molybdenum (Im-3m), shear strain of +4.5% between the [110] and [001] directions
functional: r2SCAN
electron-phonon coupling constant λ: 0.425
electrons' mean free path at 300 K: 13.08 nm
observed: unstrained Mo (bcc, Im-3m): electron–phonon coupling constant 0.41

B2 ruthenium monoaluminide
functional: r2SCAN
electron-phonon coupling constant λ: 0.372
electrons' mean free path at 300 K: 8.967 nm